Simulation summary

## 2-atom niobium cluster adsorbed on the α-cristobalite SiO₂(101) surface bearing 2.4 trimethylsiloxy and 2.4 OH groups per nm², best structure from the search, no reaction with the substrate
HSE06+D3(BJ)//r2SCAN+rVV10 results
remark: the same calculation in r2SCAN+rVV10 missed its lab check; an atom lies within the surface; may include a change of the surface itself; rests on an intact structure that is metastable against reacting with the surface; the flat form isn't level
binding energy per atom against isolated adatoms (positive if bound): 1.38 eV
energy to detach one atom as an isolated adatom: 2.77 eV

## 5-atom In cluster on CH₃-covered Si(111) with full coverage of one CH₃ on each top-layer Si atom, best structure from the search, no reaction with the substrate
DFT-PBEsol results
remark: the same calculation in r2SCAN+rVV10 missed its lab check
binding energy per atom against isolated adatoms (positive if bound): 1.36 eV
energy to detach one atom as an isolated adatom: 1.92 eV
binding energy per atom against free atoms (positive if bound): 1.58 eV
energy to split into adsorbed clusters of 3 and 2 atoms: 2.59 eV

## Zn_3 on O-terminated TiN(111), O filling every site of the next N layer, best structure from the search, no reaction with the substrate
RPBE results
remark: the same calculation in r2SCAN+rVV10 missed its lab check; an idealized termination; the flat form isn't level
binding energy per atom against isolated adatoms (positive if bound): 0.22 eV
energy to detach one atom as an isolated adatom: 0.62 eV
energy per atom relative to the bulk metal: 0.51 eV
binding energy per atom against free atoms (positive if bound): 0.23 eV

## Fe4 cluster on Cu(111), best structure from the search, no reaction with the substrate
r2SCAN+rVV10 results
remark: this method missed its lab check
binding energy per atom against isolated adatoms (positive if bound): 0.60 eV
energy to detach one atom as an isolated adatom: 0.91 eV
energy per atom relative to the bulk metal: 1.26 eV
binding energy per atom against free atoms (positive if bound): 3.62 eV
energy to split into adsorbed clusters of 2 and 2 atoms: 1.73 eV

## Sn_5/TaC(100) (clean surface), best structure from the search, no reaction with the substrate
RPBE results
remark: the same calculation in r2SCAN+rVV10 missed its lab check; a larger cell may hold a lower, longer shape
binding energy per atom against isolated adatoms (positive if bound): 0.04 eV
energy to detach one atom as an isolated adatom: 0.03 eV
binding energy per atom against free atoms (positive if bound): 2.90 eV
energy to split into adsorbed clusters of 3 and 2 atoms: -0.11 eV

## a 2-atom Nb cluster on bare ZrN(100), lowest form found, unreacted with the surface
DFT-PBEsol results
remark: the same calculation in r2SCAN+rVV10 missed its lab check
binding energy per atom against isolated adatoms (positive if bound): 1.15 eV
energy to detach one atom as an isolated adatom: 2.29 eV
energy per atom relative to the bulk metal: 2.00 eV

## monolayer MoTe₂ with an adsorbed Co_2 cluster, best structure from the search, no reaction with the substrate
HSE06+D3(BJ)//r2SCAN+rVV10 results
remark: the same calculation in r2SCAN+rVV10 missed its lab check; an atom lies within the surface; includes the cost of raising sunken adatoms to the surface; a much lower form may have been missed; rests on an intact structure that is metastable against reacting with the surface; the flat form isn't level
binding energy per atom against isolated adatoms (positive if bound): -0.36 eV
energy to detach one atom as an isolated adatom: -0.72 eV